At the hybrid DFT (HSE06) level, carbon incorporated on the nitrogen sublattice (C_N) (site 2 of 2) in In₆N₂P₃As (P3m1) (on 1 of 8 sublattice sites) shows a calculated gap between filled and empty levels of 0.000 eV.